encounter complex for gas-phase conversion of ZrH₃Cl and AlH₃ into ZrH₄ and AlH₂Cl by ligand exchange, multiplicity = 1 by PW6B95-D3(BJ)//ωB97X-D3(BJ) (remark: not checked against measurements) => enthalpy at 298 K with respect to the infinitely separated reactants -201.1 kJ mol⁻¹
non-crystalline InGaZnO₄, Zn atom (bonded to 4 O; 3.77 Å from the defect) at an O vacancy with one H 2.7 Å away (charge -1; as H on metal; the missing O was bonded to 1 In and 2 Zn; the metals nearest to the vacant site are Zn at 1.2 Å, Zn at 1.8 Å, In at 2.3 Å, Ga at 2.9 Å and Ga at 2.9 Å) by LAK on r2SCAN geometries (remark: such values missed their lab check; a learned potential made the glass; metals trap two of the electrons, and in HSE06 such forms are almost never as stable as charge +1; the sign means little, as η is near 1) => ⁶⁷Zn C_Q -25.1 MHz
HfSSe on HfS₂ with the Se plane at the interface (Se-Hf-S upward), AbC AbC stacking, sites labeled bottom to top, uppercase for anions and lowercase for cations, strained to the same lattice parameter by rev-vdW-DF2 with spin-orbit coupling (remark: not checked against measurements) => VBM at Γ relative to the vacuum level above -5.718 eV, layer-projected weight of the valence band maximum (VBM) on layer 1 from the bottom 0.00 %, layer-projected weight of the valence band maximum (VBM) on layer 2 from the bottom 100 %, conduction band edge at M with respect to the vacuum level above the slab -5.342 eV, layer 1 character of the conduction-band minimum (bottom layer = 1) 89 %, layer 2 character of the conduction-band minimum (bottom layer = 1) 11 %
CH₂CHCH₂-precovered Ru(0001) (2.9 CH₂CHCH₂ per nm²) with adsorbed HCOO, 1.02 nm² surface supercell by rev-vdW-DF2 (remark: this method missed its lab check on clean surfaces) => E_form (ref. H₂O(g), CH₄(g), H₂(g)) 0.51 eV, change in adsorption energy relative to the clean surface (positive = weaker binding) -0.17 eV